transition-state theory on ωB97M-V//r²SCAN+rVV10 run on α-cristobalite SiO2(101) with 4.9 NH2 per nm², reaction N-H* + HfCl4 → N-HfCl3* + HCl, 1.63 nm² cell, gas at 10 Pa (remark: r2SCAN+rVV10 missed its lab check on sticking probabilities; the slab has a lower form; the surface is metastable, as it has a lower form) finished: Arrhenius activation energy of the reaction from the adsorbed state (250 °C) = 1.19 eV, log10 of the rate constant of the reaction from the adsorbed state in s⁻¹ (250 °C) = 0.1, log10 of the reverse rate constant in s⁻¹ (250 °C) = 10.6, log10 of the reaction probability per collision (250 °C) = -0.9